Calculated properties

Crystal & Space group & Case & Functional & Remark & Result \\
\hline
Cu4Ag2Pt (11-20) & R3m, rhombohedral & 4.1 Å thick film & GGA-PBEsol & - & electronic DOS in a window of about ±0.2 eV centered on the Fermi energy 0.556 states/eV per atom \\
Pt8Al & I4/mmm & (100) surface, 4.1 Å film & HSEsol & - & electronic DOS in a window of about ±0.2 eV centered on the Fermi energy 0.845 states/eV per atom \\
Ga2PdBa2 & - & (001)-cut slab, around 11 Å in thickness, indices relative to the ordered structure's axes, outermost Ga exchanged for Al & GGA-PBEsol & - & electronic DOS in a window of about ±0.2 eV centered on the Fermi energy 0.796 states/eV per atom \\
Sn3SiO8 & Immm & neutral Sn vacancy (site 1 of 2), 36-atom cell & r2SCAN+D3(BJ) & - & net spin magnetisation per cell 4 Bohr magnetons; largest atomic spin magnetic moment 0.600 Bohr magnetons \\
Al3GaN3P & Pm, monoclinic & cadmium incorporated on the gallium sublattice, substitution level 1/4 & mBJ & doubtful & calculated widest gap in the density of states around EF 0.874 eV \\
In2Ag2GeO6 (010) & C2/m, monoclinic & 9.5 Å thick film & r²SCAN & - & calculated lowest direct bandgap 0.777 eV \\
elpasolite-type FeLiK2F6 & Fm-3m, cubic & chlorine incorporated on the fluorine sublattice, substitution level 1/24 & DD-r2SCANH & - & calculated widest gap in the density of states around EF 8.304 eV; calculated occupied-unoccupied gap 8.304 eV; net spin magnetisation per cell 20 Bohr magnetons; largest atomic spin magnetic moment 4.399 Bohr magnetons \\
ordered YIr2Ge0.5Si1.5 & P-4m2, tetragonal & neutral boron interstitial defect, calculated in a cell of 30 atoms & HSE & - & electronic DOS in a window of about ±0.4 eV centered on the Fermi energy 0.303 states/eV per atom \\